Computed values

Q: What does GGA-PBEsol give for MnFe3Si4 [R3] (+1.6% biaxial strain in the (0001) plane, other dimensions held)?
A: The mean density of states in a window of roughly ±0.2 eV centred on EF is 0.811 states/eV per atom, the near-EF spin polarization is -22.17 % and the mean in-plane normal stress in the tension-positive convention is 8.456 GPa.

Task: estimate the PBEsol+DMFT result for La2VNiO6 [R-3] (-1% biaxial strain in the (0001) plane) (remark: not the ground state).
Answer: theoretical bandgap 0.69 eV